Computed values

hydroxylated monoclinic HfO2(001), with 7.6 bridging OH per nm², O atom (bonded to Ru, and to Hf of the surface) of intact adsorbed RuO4, coverage 0.95 per nm² by r2SCAN ΔSCF on r2SCAN+rVV10 geometries (remark: its lab check passed, but had no case like this) => initial-state component of the O 1s binding energy shift with respect to the substrate line 2.63 eV